{"formula": "B2Na2O6Ti", "sg": "R-3", "xc": "HSE06 hybrid DFT", "calculated minimum direct energy gap [eV]": 4.69}